DFT results

4H-SiC [P63mc], Ag on C's site, 4H polytype, hexagonal (h) C site, charge +3, no free-carrier scattering, 1e20 defects/cm³ by r2SCAN + T-matrix and Boltzmann transport (remark: this method missed its lab check on dopants that give free carriers; the defect's scattering is probably a little low) → lattice thermal conductivity at 300 K (perpendicular to c) 153 W/(m K), lattice thermal conductivity at 300 K (along c) 138 W/(m K)